First-principles data

When a cubic TaCu₃Te₂Se₂(100) slab (space group F4̄3m) is calculated with the study of adsorption in HSE06+D4 (starting from r²SCAN+rVV10's structures), the O adsorption energy (HSE06+D4) is 1.27 eV, the S adsorption energy (HSE06+D4) is 0.49 eV and the HSE06+D4 adsorption energy difference (O minus S) is 0.78 eV.
We ran the study of adsorption in HSE06+D4 (starting from r²SCAN+rVV10's structures) on the (102) surface of stannite Cu2CdSnS4 (space group I-42m) and found that its O adsorption energy (HSE06+D4) is 2.54 eV, its S adsorption energy (HSE06+D4) is 0.45 eV and its HSE06+D4 adsorption energy difference (O minus S) is 2.09 eV.